DFT results

According to PBEsol ΔSCF on r2SCAN geometries, Ni_Ge in rutile GeO2 (charge 0, atom: Ge with 6 O at 1.87 to 1.91 Å, 2.9 Å from the defect) (remark: such values missed their lab check) has a Ge 2p binding energy shift with respect to the pristine bulk of -0.17 eV.
According to r2SCAN ΔSCF on HSE06 geometries, a Ge atom (bonded to 1 F at 1.76 Å, 2 Si at 2.37 to 2.44 Å and 1 Ge at 2.47 Å; bonded to the added F; 1.5 Å into the Si0.25Ge0.75 from the interface) at a Ge dangling bond (backed by two Si and one Ge) with added F (charge 0; 0.6 Å into the Si0.25Ge0.75 from the interface) in a stack of SiO2 on relaxed Si0.25Ge0.75(001) (remark: atoms' shifts narrowly missed their lab check; one small model of the interface; the alloy is an ordered stand-in) has a Ge 2p CLS vs. the same atom with the defect absent of 0.61 eV.
According to r2SCAN ΔSCF on HSE06 geometries, a Ge atom (bonded to 4 Si at 2.41 to 2.70 Å; 2.1 Å from the defect's centre; 6.6 Å into the Si0.75Ge0.25 from the interface) at a Ge vacancy (charge -2; 7.7 Å into the Si0.75Ge0.25 from the interface) in a stack of SiO2 on Si0.75Ge0.25(001) strained to Si (remark: atoms' shifts narrowly missed their lab check; one small model of the interface; the alloy is an ordered stand-in) has a Ge 2p CLS vs. the same atom with the defect absent of -1.05 eV.
At the r2SCAN ΔSCF on HSE06 geometries level, a Ge atom (bonded to 1 Si at 2.41 Å and 2 Ge at 2.46 to 2.53 Å; 2.0 Å from the defect's centre; 4.8 Å into the Si0.5Ge0.5 from the interface) at a Ge vacancy (charge -1; spin moment 1 μB; 3.5 Å into the Si0.5Ge0.5 from the interface) in a stack of coherent Si0.5Ge0.5/Si(001) heterostructure with Si0.5Ge0.5 strained to the substrate (remark: atoms' shifts narrowly missed their lab check; one small model of the interface; the mean of any spin-split line) shows a Ge 2p XPS chemical shift relative to the average binding energy inside defect-free Si0.5Ge0.5 of -0.77 eV.